Task: estimate the r2SCAN+U result for Ba4SrFeTa2O12 in No. 8.
Answer: formation energy -3.04 eV/atom

Q: What does PBEsol, with HSE06's band energies give for Ag3GeF7 in Cm?
A: The ambipolar electron-hole mobility is 1.0 cm2/V·s.

Task: estimate the r2SCAN result for intermetallic NaPtGa2Al4 in No. 123.
Answer: electron-phonon resistivity at 300 K 12.0 μΩ cm

Task: estimate the r2SCAN result for Cs3SrSiSe2S2I in No. 14.
Answer: compression modulus 14 GPa